Simulation summary

According to r²SCAN+rVV10, rock-salt mercury polonide has an interband part of Im ε(ω) at a photon energy of 0.5 eV of 10, an interband part of Im ε(ω) at a photon energy of 0.75 eV of 5.6, an interband part of Im ε(ω) at a photon energy of 1 eV of 5.1, an interband part of Im ε(ω) at a photon energy of 1.25 eV of 5.1, an interband part of Im ε(ω) at a photon energy of 1.5 eV of 14 and an interband part of Im ε(ω) at a photon energy of 2 eV of 41.

According to r²SCAN, Mg2Pd5Ag in Pbam has an interband part of Im ε(ω) at a photon energy of 0.5 eV of 63, an interband part of Im ε(ω) at a photon energy of 0.75 eV of 32, an interband part of Im ε(ω) at a photon energy of 1 eV of 20, an interband part of Im ε(ω) at a photon energy of 1.25 eV of 14, an interband part of Im ε(ω) at a photon energy of 1.5 eV of 15 and an interband part of Im ε(ω) at a photon energy of 2 eV of 17.

According to r²SCAN, AgTeSe₂ in I4mm, no. 107 has an interband part of Im ε(ω) at a photon energy of 3 eV of 6.3 and an interband part of Im ε(ω) at a photon energy of 5 eV of 4.9.

According to r²SCAN, Al₃PdY in Pnma, no. 62 has an interband part of Im ε(ω) at a photon energy of 0.5 eV of 65, an interband part of Im ε(ω) at a photon energy of 0.75 eV of 43, an interband part of Im ε(ω) at a photon energy of 1 eV of 28, an interband part of Im ε(ω) at a photon energy of 1.25 eV of 24, an interband part of Im ε(ω) at a photon energy of 1.5 eV of 21 and an interband part of Im ε(ω) at a photon energy of 2 eV of 21.